DFT results

We ran mBEEF on PtCoFe [#194] (at 3 GPa) and found that its net magnetic moment is 1.71 μB per atom. We ran DFT-r2SCAN on TiSc2CaP4 [#10] and found that its density of states within about 0.2 eV of the Fermi level is 0.153 states/eV per atom. We ran rigid-ion Morse (force field) on TiGeO4 [#12] and found that its volume is 10.8 Å³ per atom. We ran PET-OMat-S (machine-learned potential) on TaWMoCo5 [Amm2] and found that its lowest optical phonon at the zone centre (negative if imaginary) is 67.81 cm⁻¹. When Mn2C [#140] is calculated with DFT-PBEsol, the formation energy is 0.07 eV per atom. We ran HISS on Ni2AgCu5 [C2/m] (+1% biaxial strain in the (010) plane) and found that its density of states within about 0.2 eV of the Fermi level is 0.214 states/eV per atom, its spin polarisation near the Fermi level is -9.65 % and its largest spin moment on one atom is 0.958 μB. When Pu2O3 [P-3m1] (+1.2% uniaxial strain along [11-20]) is calculated with DFT-HSE06, the net magnetic moment is 2.00 μB per atom. We ran rVV10 on C10H12As2O4 [#2] and found that its lowest optical phonon at the zone centre (negative if imaginary) is 50.46 cm⁻¹. We ran DSH on CH3N3O2S [#2] and found that its calculated band gap is 8.12 eV. When NiMn2Si [#139] is calculated with DFT (LDA) (remark: without LO-TO splitting), the highest zone-center phonon frequency is 364 cm⁻¹. We ran DFT-r2SCAN on VNaCs2ClF5 [#107] ((001)-layered antiferromagnetic order) and found that its net magnetic moment is 0.00 μB per atom. We ran MACE-MPA-0 (machine-learned potential) on Ni3Ti4 [#191] and found that its lowest optical phonon at the zone centre (negative if imaginary) is 126.4 cm⁻¹.